First-principles data

Calculations on PdAu2Ga8 intermetallic (C2/m, #12) with r²SCAN yield an interband ε2 (3 eV) of 12 and an interband ε2 (5 eV) of 4.3.
Calculations on MoRh2Cu intermetallic (I4/mmm, #139) with r²SCAN yield an interband ε2 (3 eV) of 42 and an interband ε2 (5 eV) of 7.8.